Calculated properties

| formula | case | theory | remark | TS bond length of the new H-O bond [Å] | TS bond length of the new B-O bond [Å] | TS bond length of the scissile O-H bond [Å] | TS bond length of the scissile B-O bond [Å] | lower bound on the imaginary frequency of the transition state [cm⁻¹] |
|---|---|---|---|---|---|---|---|---|
| amorphous SiO2 with 4.1 × 10¹⁴ OH groups/cm² | reaction O-H* + O-B(OEt)2* → (O)2B(OEt)* + EtOH (later ligand exchange; following O-H* + B(OEt)3 → O-B(OEt)2* + EtOH; the grafted B is bonded to one O of the surface), cell area 1.45 nm² | r2SCAN+rVV10 | one patch of a glass that a learned potential made | 1.18 | 1.64 | 1.23 | 1.52 | 918 |